monoclinic C8H8O14P2Sn4 [P2_1/c] was studied in r²SCAN+rVV10, where its mean atoms-in-molecules (AIM) basin volume for Sn equals 26.0 Å3, its mean atoms-in-molecules (AIM) basin volume for H equals 6.4 Å3, its mean atoms-in-molecules (AIM) basin volume for C equals 7.0 Å3, its mean atoms-in-molecules (AIM) basin volume for P equals 3.3 Å3 and its mean atoms-in-molecules (AIM) basin volume for O equals 15.3 Å3.
rhombohedral In2CeRbBr6 [R3] was studied in r²SCAN+U shifted to the HSE06 gap, where its n(0) equals 1.79, its high-frequency dielectric constant equals 3.21, its n at 589 nm equals 1.84, its optical birefringence (λ → ∞) equals 0.018, its Δn at 589 nm equals 0.020 and its Abbe number equals 26.
Within r²SCAN, tetragonal Ag4MgSc3 [P4/mmm] is found to have a scandium 3d occupation number per atom of 1.9, an occupied Sc 3d band centre relative to E_F of -1.77 eV, a silver 4d occupation number per atom of 9.8 and an occupied Ag 4d band centre relative to E_F of -5.33 eV.
Within r²SCAN+U, tetragonal Ti2CaO4 [I4_1/a] is found to have an energy above hull (E_hull) of 72 meV atom⁻¹ and a crystal density of 3.75 g/cm³.
orthorhombic AlW3 [Cmmm] was studied in r²SCAN, where its interband imaginary permittivity ε″ at 0.5 eV equals 34, its interband imaginary permittivity ε″ at 0.75 eV equals 36, its interband imaginary permittivity ε″ at 1 eV equals 26, its interband imaginary permittivity ε″ at 1.25 eV equals 25, its interband imaginary permittivity ε″ at 1.5 eV equals 25 and its interband imaginary permittivity ε″ at 2 eV equals 30.
monoclinic Ra2HIO6 [Cm] was studied in HSE06, where its theoretical VBM–CBM gap equals 4.10 eV.
Fr4AuCl3 [Cmmm] was studied in r²SCAN with spin–orbit coupling, where its valence-band spin splitting Δ_v equals 0.00 meV, its valence-band spin-splitting coefficient α equals 0.00 eV Å, its spin-orbit-induced spin splitting in the conduction band equals 0.00 meV and its conduction-band spin-splitting coefficient α equals 0.00 eV Å.
Within r²SCAN, 119Sn Mössbauer spectroscopy of monoclinic SnRh2P [P2_1/c] is found to have a δ(Sn) relative to CaSnO3 or SnO2 of 1.74 mm/s, a quadrupolar splitting for Sn of -1.04 mm/s, a zz component of the Sn electric-field-gradient tensor in its principal axis system of 11.1 ×10²¹ V/m² and an asymmetry parameter of the electric field gradient at Sn of 0.90.